Ta₅Al₃C [P6₃/mcm]
functional: HSE06 with spin-orbit coupling
HSE06 band gap including spin–orbit coupling: 0.00 eV
E_inv (HSE06, negative for inverted bands): -0.67 eV

SrSeO3 [P21/m]
functional: HSE06 with spin-orbit coupling
HSE06 band gap including spin–orbit coupling: 4.96 eV
topologically nontrivial band gap calculated with HSE06: 0.00 eV

In₂SnSe₄ [Cccm]
functional: HSE06 with spin-orbit coupling
HSE06 band gap including spin–orbit coupling: 1.66 eV
E_inv (HSE06, negative for inverted bands): 2.03 eV
topologically nontrivial band gap calculated with HSE06: 0.00 eV

α-CsCl [Pm-3m]
functional: HSE06 with spin-orbit coupling
HSE06 band gap including spin–orbit coupling: 6.42 eV
topologically nontrivial band gap calculated with HSE06: 0.00 eV

InSe₃ [P1]
functional: HSE06 with spin-orbit coupling
HSE06 band gap including spin–orbit coupling: 1.21 eV

Ga₂BiAs [P4̄m2]
functional: HSE06 with spin-orbit coupling
HSE06 band gap including spin–orbit coupling: 0.00 eV

PbGe3Te4 [R3m]
functional: HSE06 with spin-orbit coupling
HSE06 band gap including spin–orbit coupling: 0.12 eV

AlS [R3m]
functional: HSE06 with spin-orbit coupling
HSE06 band gap including spin–orbit coupling: 2.15 eV

Sn₅Se₆ [R3̄m]
functional: HSE06 with spin-orbit coupling
HSE06 band gap including spin–orbit coupling: 0.00 eV
topologically nontrivial band gap calculated with HSE06: 0.00 eV

Ca₄Au₃Sb [I4/mmm]
functional: HSE06 with spin-orbit coupling
HSE06 band gap including spin–orbit coupling: 0.00 eV
E_inv (HSE06, negative for inverted bands): -1.12 eV

ThO₂ [Fm3̄m]
functional: HSE06 with spin-orbit coupling
HSE06 band gap including spin–orbit coupling: 6.09 eV
topologically nontrivial band gap calculated with HSE06: 0.00 eV

ZrSe₅ [Cmcm]
functional: HSE06 with spin-orbit coupling
HSE06 band gap including spin–orbit coupling: 0.13 eV
topologically nontrivial band gap calculated with HSE06: 0.00 eV

La₄Ge₃ [I4̄3d]
functional: HSE06 with spin-orbit coupling
HSE06 band gap including spin–orbit coupling: 0.00 eV
E_inv (HSE06, negative for inverted bands): 0.19 eV

BiAsTe₃ [R3m]
functional: HSE06 with spin-orbit coupling
HSE06 band gap including spin–orbit coupling: 0.07 eV

Pt₂Se₃ [R3̄m]
functional: HSE06 with spin-orbit coupling
HSE06 band gap including spin–orbit coupling: 0.00 eV
topologically nontrivial band gap calculated with HSE06: 0.00 eV